Simulation summary

RPBE predicts that NbTc2As [Fm-3m] (remark: +2.08 eV on another face) has a RPBE adsorption energy of H relative to that of S of 2.34 eV. DFT-r2SCAN predicts that the (110) TiGaAl2 surface [I4/mmm] has a specific surface energy of 1.78 J m⁻². DFT-r2SCAN gives the (11-1) TiMn8Ni9Al18 surface [C2/m] a specific surface energy of 1.62 J m⁻². PBEsol against the same mixture relaxed again predicts that chalcopyrite CuGaTe2 [I-42d] (compare: mixture) has a PBEsol decomposition energy ΔE_decomp (compound minus competing-phase mixture) of -29 meV per atom. DFT-HSE06 gives ordered CdTe0.875S0.125 [F-43m] a computed band gap Eg of 1.26 eV. DFT-r2SCAN predicts that β-Ni2As2O7 [C2/m] has a net magnetic moment μ of 0.00 μ_B/atom. DFT-r2SCAN gives LiRh2Sb [Fm-3m] a V/N of 14.4 A^3/atom. DFT-r2SCAN predicts that the (10-1) Sc3AsTe2 surface [C2/m] has a r2SCAN E_ads(NH3, molecular) of -1.07 eV. r2SCAN+U gives La4MgMo2O12 [C2/m] a shear modulus μ of 46 GPa and a Young's modulus E of 124 GPa. the study of doping limits (r2SCAN, against HSE06's band edges) gives ZnO [F-43m] an n-type doping limit below the conduction band minimum of -2.07 eV, a Fermi-level limit for hole doping, measured upward from the top of the valence band of -0.01 eV and a doping limit (lesser of n-type and p-type) of -2.07 eV. DFT-r2SCAN predicts that the (100) Sc2IrGa8 surface [P4/mmm] has a specific surface energy of 1.15 J m⁻². r2SCANh gives LaCu3Cr4O12 [Im-3] a net magnetic moment μ of 0.00 μ_B/atom. DFT-r2SCAN predicts that the (011) Li2Ba4Cd3P6 surface [Cmcm] has a specific surface energy of 0.66 J m⁻². DFT-r2SCAN gives Ag16Hg8AuGe7S32 [P1] a ρ of 5.68 g/cc, a formation energy ΔEcp relative to the most competing phases of 32 meV per atom, a crystal binding energy relative to isolated atoms of 2.98 eV/atom and a Fermi-level density of states of 0.00 per eV per atom. r2SCAN+U gives Li5Ni3Sn2O10 [P1] a V/N of 9.4 A^3/atom. DFT-r2SCAN predicts that Y3MnNi8 [R3m] has a shear modulus μ of 53 GPa and a Young's modulus E of 140 GPa. DFT-r2SCAN gives the (201) Cd2Sn2As3P surface [C2] a specific surface energy of 0.63 J m⁻². RPBE gives the (100) surface of perovskite SrIrO3 [Pnma] an O adsorption energy (RPBE) of 0.93 eV, a Cl adsorption energy (RPBE) of -0.86 eV and a RPBE adsorption energy of O relative to that of Cl of 1.79 eV. band alignment (HSE06, as a correction to r2SCAN+rVV10) predicts that the (100) SrYScTe4 surface [Pnma] (against: water) has a HER driving force of conduction-band electrons at pH 7 from HSE06 of 0.61 eV, a depth of the valence band edge below the water oxidation level at pH 7 with the HSE06 hybrid functional of -0.79 eV and a HSE06 limiting driving force for water splitting at pH 7 on the most stable surface of -0.79 eV. r2SCAN+rVV10 predicts that CdAlSbS [R3m] has a ρ of 4.51 g/cc, a formation energy ΔEcp relative to the most competing phases of 37 meV per atom and a crystal binding energy relative to isolated atoms of 3.28 eV/atom. DFT-r2SCAN gives Ti2W [P-3m1] a K0 of 165 GPa. DFT-r2SCAN gives the point defect Si_i in Y8Si11 [Imm2] (remark: with the framework broken) an interstitial silicon binding energy of -0.09 eV. DFT-r2SCAN gives Li3Pd3Be2 [P4mm] a K0 of 49 GPa. DFT-r2SCAN gives the (011) surface of U3Fe4Ge4 [Immm] a specific surface energy of 1.31 J m⁻².